## CuAg4Mg5 in P4/mmm, neutral vacant magnesium site (Va_Mg) (site 3 of 3), 40-atom supercell, elemental reference states
r2SCAN meta-GGA results
remark: doubtful
E_f: 1.70 eV

## Al5InN4P2 in Cm, aluminum-site iron (Fe_Al) (site 3 of 5), substituted fraction x = 1/15
DFT (PBEsol) results
cell length a: 12.81 Å
b: 3.314 Å
unit cell dimension c: 8.224 Å
average nearest-neighbor distance at the 4-coordinate dopant site: 2.154 Å
change in average atomic volume: -0.620 %

## ScTe2 (001) surface in Immm, 13.5 Å thick film
BEEF-vdW results
remark: doubtful
electronic DOS in a window of about ±0.2 eV centered on the Fermi energy: 0.537 states/eV per atom

## Cu2Mg2Ca (110) surface in Cmc21, 8.1 Å thick film
PET-OMAD-S (machine-learned potential) results
surface energy σ: 0.92 J/m²

## GdSr2O4 (010) surface in Pbam, 15.1 Å thick film
HSEsol results
magnetic moment per atom: 0.86 μB/atom

## CrGeO4 in I41md
HSE03 results
maximum atom-resolved spin moment: 1.884 Bohr magnetons

## LaAu6Si2 in P4/mmm, Ga substituting for Si, 1 in 8
r2SCAN+rVV10 results
substitution energy: -0.21 eV

## MgCs2Cl4 (100) surface in I4/mmm, 5.1 Å thick film
DFT (PBEsol) results
surface energy σ: 0.17 J/m²